Computed values

CaNb2F11 (space group Ibam) by r2SCAN -> theoretical band gap E$_{g}$ 0.00 eV
Rb2Ga2O(PO4)2 (space group P-1) by r2SCAN -> average Bader volume per Rb atom 27.4 Å³, average Bader volume per Ga atom 8.6 Å³, average Bader volume per P atom 2.8 Å³, average Bader volume per O atom 17.4 Å³
Ta$_{5}$Nb$_{2}$Pt (space group C2/m) by r2SCAN -> absorptive part of the interband relative permittivity at 3 eV 16, absorptive part of the interband relative permittivity at 5 eV 13
KCoNpCl$_{6}$ (space group P312) by r2SCAN+U+rVV10 shifted to the HSE06 gap -> theoretical absorption edge offset above E$_{g}$ 0.02 eV, direct absorption edge (α = 10 μm⁻¹) 4.82 eV, direct optical absorption coefficient α at λ = 589 nm 0.00 per μm, maximum theoretical PV efficiency for a 0.5-micrometer-thick absorber (direct absorption only) 4.0 %
NH$_{4}$WCl$_{6}$ (space group C2/c) by r2SCAN+U+rVV10 -> N 2p PDOS per atom integrated over occupied states 4.2, occupied N 2p band centre relative to the VBM -8.32 eV, H 1s PDOS per atom integrated over occupied states 0.4, occupied H 1s band centre relative to the VBM -8.32 eV, W 5d PDOS per atom integrated over occupied states 3.7, occupied W 5d band centre relative to the VBM -3.95 eV
Zr3PoCl7 (space group P1) by r2SCAN+rVV10 -> average electron effective mass 4.00 mₑ
Ca$_{2}$CuF$_{6}$ (space group Cmce) by r2SCAN -> electron effective mass for density of states calculations 30 mₑ, effective density of states in the conduction band at room temperature 4.1e+21 cm^-3, gap to the next-higher conduction band in the same spin channel 0.00 eV, E$_{CBM}$(opposite spin) − E$_{CBM}$ 3.17 eV, hole mass 39 mₑ, effective hole mass for density of states calculations 13 mₑ
Co$_{3}$Rh (space group Pm$\bar{3}$m) by r2SCAN -> electronic density of states at the Fermi level N(E$_{F}$) 0.81 per eV per atom